Calculated properties

(3 1 0)-oriented orthorhombic HgCd₂SeS₂ surface in Cmc2₁, No. 36 by r²SCAN+rVV10 => surface energy 0.42 J/m2
FeB31N32 in Imm2 by vdW-DF3-opt2 => density 2.42 g/cm³, energy above competing phases 94 meV/atom
orthorhombic ordered ZnTe₀.₈S₀.₂ in Imm2, No. 44 by the study of doping limits (r²SCAN+rVV10, against HSE06's band edges) => n-type doping limit below the conduction-band bottom 0.34 eV, p-type doping limit above the valence-band top -0.70 eV
ScNiZn in Cmcm by r²SCAN+rVV10 => density 6.20 g/cm³, energy above competing phases -16 meV/atom, cohesive energy 4.08 eV/atom, states at Fermi level 0.57 per eV per atom
orthorhombic ZrSbSe in Immm, No. 71 by r2SCAN => net magnetic moment 0.00 μB/atom
(213̄0)-oriented hexagonal BiAuO₂ surface in P6₃/mmc, No. 194 by r2SCAN (remark: perhaps lowered by a distortion) => surface energy 0.14 J/m2
orthorhombic AuGe₄ in Ccce, No. 68 by r2SCAN => net magnetic moment 0.00 μB/atom
triclinic Ca₂V₂O₇ (calcium pyrovanadate) in P1̄, No. 2, Hᵢ by r2SCAN => binding energy of one added H atom 0.24 eV, volume that one added H atom takes up 0.7 Å³, change of the cell's net moment with one H atom added 1 μB
(1 1 2)-oriented tetragonal W₃Si₄ surface in I4/mmm, No. 139 by LDA => surface energy 2.85 J/m2
orthorhombic Sr₂MnAs₂ in Cmc2₁, No. 36 by r²SCAN+rVV10 => mean surface energy of the equilibrium shape 0.91 J/m²
ZnAlAsS in Pca21 by r2SCAN => density 3.91 g/cm³, energy above competing phases 7 meV/atom, cohesive energy 3.52 eV/atom
rhombohedral Ag₂ZrTeO₆ in R3̄, No. 148 by HSE06 => calculated band gap 3.45 eV